DFT results

We ran r²SCAN on Mg3ReH7 in P63/mmc and found that its energy of formation is -0.31 eV per atom.
When Hf4NiIr in I422 is calculated with r²SCAN, with independent particles, the film's extinction coefficient k at 365 nm is 2.42 and the film's refractive index n at 365 nm is 2.21.